{"formula": "NpBiY2O8", "sg": "Cmmm, #65", "xc": "r²SCAN", "net magnetic moment [μB/atom]": 0.00}
{"formula": "AlCu3Ti2", "sg": "P6_3/mmc, #194", "xc": "r²SCAN", "net magnetic moment [μB/atom]": 0.52}
{"formula": "FeGd2SbO7", "sg": "Imma, #74", "xc": "r²SCAN+U", "net magnetic moment [μB/atom]": 0.00}
{"formula": "PtNi5", "sg": "Cm, #8", "xc": "r²SCAN", "net magnetic moment [μB/atom]": 0.68}
{"formula": "VSF3", "sg": "P2_1/c, #14", "xc": "r²SCAN+U", "net magnetic moment [μB/atom]": 0.00}
{"formula": "AmCu2NaF8", "sg": "I422, #97", "xc": "r²SCAN+U", "net magnetic moment [μB/atom]": 0.33}
{"formula": "PtNiZnO4", "sg": "Imma, #74", "xc": "r²SCAN+U", "net magnetic moment [μB/atom]": 0.00}
{"formula": "Ca4Cu5O10", "sg": "Cmme", "xc": "r²SCAN", "net magnetic moment [μB/atom]": 0.00}